Computed values

UBe2CsF8 in #155 / r²SCAN+U / dNN(Be–F): 1.48 Å / dNN(U–F): 2.34 Å / dNN(Cs–F): 3.09 Å
SnZnSr in #194 / r2SCAN meta-GGA / dNN(Zn–Sn): 2.66 Å / dNN(Sr–Zn): 3.52 Å
PtTbGe2 in #71 / r2SCAN meta-GGA / nearest-neighbour Ge–Ge distance: 2.39 Å / dNN(Pt–Ge): 2.48 Å / dNN(Tb–Ge): 3.00 Å
TiWSi in Pnma / r2SCAN meta-GGA / dNN(W–Si): 2.48 Å / dNN(Ti–Si): 2.60 Å
K3SiSe3 in C2/m / r²SCAN+rVV10 / dNN(Si–Se): 2.28 Å / dNN(K–Se): 3.24 Å
CuIr3La2Sb4 in #115 / r2SCAN meta-GGA / dNN(Ir–Sb): 2.61 Å / dNN(Cu–Sb): 2.66 Å / dNN(La–Ir): 3.42 Å
Ni2SnSe3 in R-3m / r²SCAN+rVV10 / dNN(Ni–Se): 2.36 Å / dNN(Ni–Sn): 2.70 Å
Fe4WTa in #216 / r2SCAN meta-GGA / nearest-neighbour Fe–Fe distance: 2.40 Å / dNN(Ta–Fe): 2.82 Å / dNN(W–Fe): 2.82 Å
SnZn4Pt3Sr2 in #115 / r2SCAN meta-GGA / dNN(Pt–Zn): 2.53 Å / dNN(Zn–Sn): 2.69 Å / dNN(Sr–Pt): 3.26 Å
AgPt4Sr2Sb3 in #115 / r2SCAN meta-GGA / dNN(Pt–Sb): 2.58 Å / dNN(Pt–Ag): 2.69 Å / dNN(Sr–Ag): 3.50 Å
PtCaAs in #187 / r2SCAN meta-GGA / dNN(Pt–As): 2.43 Å / dNN(Ca–As): 3.18 Å / dNN(Ca–Pt): 3.20 Å
Ir4RhTi in #65 / r2SCAN meta-GGA / nearest-neighbour Ir–Ir distance: 2.68 Å / dNN(Rh–Ir): 2.70 Å / dNN(Ti–Ir): 2.70 Å
InGd in #47 / r2SCAN meta-GGA / dNN(Gd–In): 3.33 Å
NH9P2O8 in #14 / r²SCAN+rVV10 / dNN(H–O): 1.00 Å / dNN(N–H): 1.02 Å / dNN(P–O): 1.51 Å
Cs2RbOsO4 in C2 / r2SCAN meta-GGA / dNN(Os–O): 1.79 Å / dNN(Rb–O): 2.89 Å / dNN(Cs–O): 2.95 Å
AlCr2W in #44 / r2SCAN meta-GGA / dNN(W–Cr): 2.55 Å / nearest-neighbour Cr–Cr distance: 2.57 Å / dNN(Cr–Al): 2.61 Å